Relaxed structures from a DFT study of Sn at the (11-22)[1-100] symmetric tilt grain boundary in hcp Ru

They can include metastable forms and reference structures, such as a clean host or a free molecule. Learned potentials proposed many of the starting structures, and made any amorphous part.

A bicrystal and its third vector (Ru175Sn), relaxed in r2SCAN:
176
Lattice="9.3673 5.0477 -0.0001 0 10.0955 -0.0002 0 -0.0005 25.4075" pbc="T T T"
Ru 0.764 2.329 0
Ru 1.58 4.854 0
Ru 6.264 4.853 0.001
Ru 0.764 7.376 0.001
Ru 5.447 7.376 0
Ru 1.581 9.901 0
Ru 6.264 9.9 0
Ru 5.449 12.424 0
Ru 3.112 3.064 1.248
Ru 8.6 5.586 1.25
Ru 3.11 8.111 1.248
Ru 7.796 8.111 1.249
Ru 3.916 10.634 1.249
Ru 7.794 13.159 1.249
Ru 3.917 5.588 1.251
Ru 8.6 10.634 1.25
Ru 1.582 1.249 2.325
Ru 0.763 3.774 2.324
Ru 5.447 3.771 2.325
Ru 1.582 6.298 2.322
Ru 6.265 6.296 2.322
Ru 0.762 8.82 2.324
Ru 5.447 8.821 2.324
Ru 6.265 11.345 2.324
Ru 3.12 4.495 3.506
Ru 7.803 4.497 3.507
Ru 3.909 7.018 3.505
Ru 8.593 7.019 3.506
Ru 3.12 9.544 3.506
Ru 7.802 9.543 3.506
Ru 3.909 12.067 3.505
Ru 8.591 12.067 3.505
Ru 1.563 2.691 4.621
Ru 0.783 5.215 4.622
Ru 5.465 5.215 4.622
Ru 1.563 7.742 4.622
Ru 6.246 7.741 4.624
Ru 0.781 10.263 4.623
Ru 5.466 10.261 4.625
Ru 6.246 12.786 4.621
Ru 3.905 3.427 5.787
Ru 3.122 5.957 5.781
Ru 7.805 5.955 5.784
Ru 3.907 8.478 5.78
Ru 8.591 8.479 5.785
Ru 3.123 11.001 5.783
Ru 7.805 11.001 5.784
Ru 8.591 13.523 5.785
Ru 0.78 1.616 6.909
Ru 1.565 4.144 6.906
Ru 6.247 4.141 6.912
Ru 0.78 6.667 6.904
Ru 5.463 6.662 6.908
Ru 1.564 9.191 6.902
Ru 6.248 9.187 6.905
Ru 5.465 11.716 6.903
Ru 3.126 2.359 8.063
Ru 3.906 4.879 8.06
Ru 8.587 4.876 8.064
Ru 3.123 7.399 8.065
Ru 7.809 7.405 8.068
Ru 3.902 9.926 8.08
Ru 8.592 9.924 8.067
Ru 7.808 12.451 8.066
Ru 0.776 3.079 9.189
Ru 5.466 3.078 9.195
Ru 1.562 5.602 9.183
Ru 6.254 5.604 9.178
Ru 0.783 8.116 9.182
Ru 5.46 8.119 9.189
Ru 1.569 10.649 9.188
Ru 6.247 10.649 9.185
Ru 3.09 3.822 10.344
Ru 3.925 11.329 10.319
Ru 3.923 6.304 10.38
Ru 8.615 6.324 10.369
Ru 3.109 8.827 10.369
Ru 7.792 8.849 10.369
Ru 8.609 11.37 10.38
Ru 7.794 13.903 10.363
Ru 1.502 1.96 11.446
Ru 5.495 4.541 11.419
Ru 1.572 7.035 11.445
Ru 6.266 7.043 11.446
Ru 0.759 9.541 11.446
Ru 6.315 12.063 11.423
Ru 0.772 4.512 11.45
Ru 5.455 9.542 11.456
Sn 3.948 2.637 12.704
Ru 7.802 5.241 12.704
Ru 3.103 5.29 12.704
Ru 3.92 7.755 12.704
Ru 8.598 7.773 12.704
Ru 3.069 10.197 12.704
Ru 7.797 10.282 12.704
Ru 8.612 12.805 12.704
Ru 1.501 1.958 13.962
Ru 0.772 4.512 13.958
Ru 5.495 4.541 13.989
Ru 1.571 7.035 13.963
Ru 6.266 7.042 13.962
Ru 0.759 9.541 13.962
Ru 5.455 9.541 13.952
Ru 6.314 12.062 13.984
Ru 3.923 6.304 15.028
Ru 8.615 6.323 15.039
Ru 3.109 8.826 15.04
Ru 7.792 8.848 15.039
Ru 8.608 11.37 15.028
Ru 7.793 13.902 15.046
Ru 3.09 3.821 15.064
Ru 3.925 11.328 15.089
Ru 0.776 3.078 16.219
Ru 5.467 3.078 16.213
Ru 1.562 5.601 16.225
Ru 6.254 5.603 16.23
Ru 0.783 8.115 16.225
Ru 5.461 8.119 16.22
Ru 1.569 10.648 16.22
Ru 6.247 10.649 16.223
Ru 3.126 2.359 17.346
Ru 3.906 4.878 17.348
Ru 8.587 4.876 17.344
Ru 3.124 7.399 17.344
Ru 7.809 7.404 17.341
Ru 3.902 9.926 17.328
Ru 8.592 9.923 17.341
Ru 7.809 12.45 17.342
Ru 0.78 1.616 18.499
Ru 1.565 4.143 18.502
Ru 6.247 4.14 18.497
Ru 0.779 6.666 18.504
Ru 5.463 6.661 18.5
Ru 1.564 9.191 18.506
Ru 6.248 9.187 18.504
Ru 5.465 11.715 18.505
Ru 3.905 3.426 19.622
Ru 3.122 5.956 19.627
Ru 7.805 5.954 19.625
Ru 3.908 8.478 19.628
Ru 8.591 8.478 19.623
Ru 3.123 11.001 19.624
Ru 7.805 11 19.624
Ru 8.591 13.523 19.623
Ru 1.562 2.69 20.787
Ru 0.783 5.215 20.786
Ru 5.465 5.215 20.786
Ru 1.563 7.741 20.786
Ru 6.246 7.741 20.784
Ru 0.781 10.263 20.785
Ru 5.466 10.26 20.783
Ru 6.246 12.785 20.787
Ru 3.12 4.494 21.902
Ru 7.803 4.496 21.902
Ru 3.908 7.018 21.904
Ru 8.593 7.019 21.902
Ru 3.12 9.544 21.902
Ru 7.802 9.542 21.902
Ru 3.909 12.066 21.902
Ru 8.591 12.066 21.903
Ru 1.582 1.249 23.083
Ru 0.762 3.773 23.084
Ru 5.446 3.771 23.083
Ru 1.582 6.297 23.086
Ru 6.265 6.296 23.086
Ru 0.762 8.82 23.084
Ru 5.446 8.821 23.084
Ru 6.265 11.345 23.084
Ru 3.112 3.064 24.16
Ru 3.917 5.588 24.157
Ru 8.6 5.586 24.159
Ru 3.11 8.111 24.16
Ru 7.796 8.11 24.159
Ru 3.916 10.633 24.158
Ru 8.6 10.634 24.158
Ru 7.794 13.158 24.159

A bicrystal and its third vector (Ru43Sn), relaxed in r2SCAN:
44
Lattice="4.6836 0 0 0 5.0477 0 -0.0002 -0.0002 25.5103" pbc="T T T"
Ru 0.763 2.33 0
Ru 1.577 4.856 0
Ru 3.108 3.065 1.248
Ru 3.913 0.54 1.252
Ru 1.579 1.252 2.323
Ru 0.76 3.773 2.325
Ru 3.906 1.969 3.505
Ru 3.118 4.497 3.506
Ru 0.78 0.165 4.626
Ru 1.56 2.694 4.625
Ru 3.12 0.91 5.777
Ru 3.904 3.428 5.783
Ru 0.777 1.62 6.909
Ru 1.561 4.147 6.91
Ru 3.125 2.358 8.06
Ru 3.899 4.882 8.066
Ru 1.561 0.566 9.185
Ru 0.783 3.078 9.203
Ru 3.928 1.233 10.349
Ru 3.095 3.815 10.34
Ru 1.568 1.964 11.448
Ru 0.804 4.523 11.432
Ru 3.084 0.136 12.755
Sn 3.952 2.637 12.755
Ru 1.569 1.964 14.063
Ru 0.805 4.522 14.079
Ru 3.929 1.232 15.162
Ru 3.096 3.815 15.171
Ru 1.562 0.566 16.326
Ru 0.783 3.078 16.308
Ru 3.9 4.881 17.445
Ru 3.126 2.358 17.451
Ru 0.778 1.62 18.602
Ru 1.562 4.146 18.601
Ru 3.121 0.91 19.734
Ru 3.904 3.428 19.728
Ru 0.78 0.165 20.885
Ru 1.56 2.694 20.886
Ru 3.906 1.969 22.006
Ru 3.118 4.496 22.005
Ru 1.579 1.251 23.188
Ru 0.76 3.773 23.185
Ru 3.913 0.54 24.259
Ru 3.108 3.064 24.263
